Computed values

| formula | case | method | remark | coadsorption energy E_coads of both reactant molecules (negative = bound) [eV] | ΔE (separated reactants → separated products) [eV] | ΔE (separated reactants → adsorbed products) [eV] | energy required to desorb both gaseous products [eV] |
|---|---|---|---|---|---|---|---|
| α-quartz SiO2(10-10) with 7.6 vicinal silanols per nm² | etch step (*O)3Si(OH) + HF(g) + HF(g) → (*O)3SiF + HF(g) + H2O(g) (HF replacing OH, with a second HF as the proton's relay), 1.31 nm² slab model | HSE06-D3(BJ)//r2SCAN+rVV10 with a ωB97M-V cluster correction | not checked against measurements | -1.05 | 0.04 | -0.93 | 0.98 |